DFT results

monoclinic Tl3Tm2ScS6 (space group C2/m, #12)
functional: hybrid DFT (HSE06)
remark: 4f levels left out
calculated band gap: 1.7 eV

triclinic AgPbAsO4 (space group P-1, #2)
functional: hybrid DFT (HSE06)
calculated band gap: 3.4 eV

monoclinic Sr3TeO6 (space group P2_1/c, #14)
functional: DFT (r2SCAN)
calculated band gap: 4.1 eV

monoclinic Y3CTe2 (space group C2/c, #15)
functional: hybrid DFT (HSE06)
calculated band gap: 0.0 eV